{"formula": "KAgMgS2", "sg": "#13", "xc": "DFT (PBEsol)", "volume [Å³/atom]": 25}